| Formula | System | Theory | Remark | Intrinsic-atomic-orbital (IAO) charge of N (ground state) [e] |
|---|---|---|---|---|
| SiO2 on the Si3N4 substrate | N atom (bonded to 2 Si at 1.67 to 1.73 Å and 1 Al at 1.85 Å; bonded to the added Al; 2.9 Å into the amorphous Si3N4 from the interface) at a Si dangling bond (backed by three N) with Al in place of the Si (charge -3; spin moment 1 μB; 2.1 Å into the amorphous Si3N4 from the interface) in a stack | HSE06 | one small model of the interface | -1.15 |
| Si3N4/Si(001) | N atom (bonded to 3 Si at 1.74 to 1.78 Å; 4.3 Å from the defect's centre; 4.5 Å into the amorphous Si3N4 from the interface) at an N vacancy (charge +1; 1.6 Å into the amorphous Si3N4 from the interface) in a stack | HSE06 | one small model of the interface | -1.07 |